amorphous InGaZnO4, Ga atom (neighbours O at 1.88, 1.91 and 1.96 Å; H at 1.67 and 1.77 Å; nearest metal Zn at 3.04 Å; 1.67 Å from the defect) at an O vacancy holding two H (charge 0; as two H on metals; the missing O was bonded to 3 In and 1 Ga; nearest metals Ga at 1.7 Å, In at 2.1 Å, In at 2.3 Å, In at 2.6 Å and Zn at 3.4 Å) by LAK ΔSCF on r2SCAN geometries (remark: not checked against measurements; a learned potential made the glass) => ΔEB(Ga 2p) with respect to the pristine-film Ga average 0.28 eV